{"compound": "CsKGe2Br6", "space_group": "Pm", "method": "PBEsol", "remark": "doubtful", "directional harmonic mean hole mass ⟨1/mh*⟩⁻¹ [m0]": 2.018}
{"compound": "GaSBr", "system": "sheet", "method": "PW91", "directional harmonic mean hole mass ⟨1/mh*⟩⁻¹ [m0]": 0.448}
{"compound": "trigonal WMo3S3Se5", "space_group": "P3m1, trigonal", "system": "(0001)-plane biaxial strain: -3.6%", "method": "PBE+D3(BJ)", "directional harmonic mean hole mass ⟨1/mh*⟩⁻¹ [m0]": 1.715, "strain-induced change in total energy [meV atom⁻¹]": 41.19, "average in-plane stress (tensile positive) [GPa]": -10.18}
{"compound": "InGaO3", "space_group": "P63/mmc", "system": "-0.8% biaxial strain in the (0001) plane", "method": "PBE", "directional harmonic mean hole mass ⟨1/mh*⟩⁻¹ [m0]": 1.624, "strain-induced change in total energy [meV atom⁻¹]": 1.501, "average in-plane stress (tensile positive) [GPa]": -2.343}
{"compound": "YAlN2", "space_group": "R-3m", "method": "LDA", "directional harmonic mean hole mass ⟨1/mh*⟩⁻¹ [m0]": 0.451, "modulus of rigidity (Hill average) [GPa]": 106.8, "modulus of elasticity (Hill average) [GPa]": 273.0, "elastic stiffness coefficient c11 [GPa]": 362.2, "elastic stiffness coefficient c12 [GPa]": 140.2}
{"compound": "trigonal indium scandium aluminum nitride InSc3Al2N6", "space_group": "P3m1, trigonal", "method": "PBEsol", "directional harmonic mean hole mass ⟨1/mh*⟩⁻¹ [m0]": 0.623}
{"compound": "trigonal W2SSe3", "space_group": "P-3m1, trigonal", "method": "PBE+D3(BJ)", "directional harmonic mean hole mass ⟨1/mh*⟩⁻¹ [m0]": 0.858}
{"compound": "trigonal copper scandium gallium oxide Cu2ScGaO4", "space_group": "P-3m1, trigonal", "method": "PBE+U", "remark": "doubtful", "directional harmonic mean hole mass ⟨1/mh*⟩⁻¹ [m0]": 2.471}
{"compound": "monoclinic CdSnSi2O6", "space_group": "C2/c, monoclinic", "system": "biaxially strained by +2.4% in the (001) plane, cell otherwise fixed", "method": "TPSS", "directional harmonic mean hole mass ⟨1/mh*⟩⁻¹ [m0]": 1.448}
{"compound": "tetragonal calcium zirconium tin oxide Ca2ZrSnO6", "space_group": "I4/m, tetragonal", "method": "optB88-vdW", "remark": "doubtful", "directional harmonic mean hole mass ⟨1/mh*⟩⁻¹ [m0]": 1.528}
{"compound": "trigonal LiBS2", "space_group": "P3m1, trigonal", "system": "uniaxial [0001] strain of +1%", "method": "PBEsol", "directional harmonic mean hole mass ⟨1/mh*⟩⁻¹ [m0]": 0.884}
{"compound": "paraelectric LiTaO3", "method": "mBJ", "directional harmonic mean hole mass ⟨1/mh*⟩⁻¹ [m0]": 2.215}
{"compound": "alpha-B", "system": "strained +1.2% in shear between [1-100] and [0001]", "method": "PBEsol", "directional harmonic mean hole mass ⟨1/mh*⟩⁻¹ [m0]": 0.279, "strain-induced change in total energy [meV atom⁻¹]": 0.664, "tangential stress [GPa]": 2.477, "experiment": "unstrained B (β-rhombohedral, R-3m): hole mass 1.8 m_e"}
{"compound": "Sc2TaNbO8", "space_group": "C2", "system": "on the lattice of Y2TaNbO8", "method": "PBE", "directional harmonic mean hole mass ⟨1/mh*⟩⁻¹ [m0]": 1.722}
{"compound": "SnSi7C8", "space_group": "Pm", "method": "PBEsol", "directional harmonic mean hole mass ⟨1/mh*⟩⁻¹ [m0]": 0.651}
{"compound": "BeSc2P2S", "space_group": "P-6m2", "system": "at 1.5 GPa", "method": "PBE", "directional harmonic mean hole mass ⟨1/mh*⟩⁻¹ [m0]": 0.386}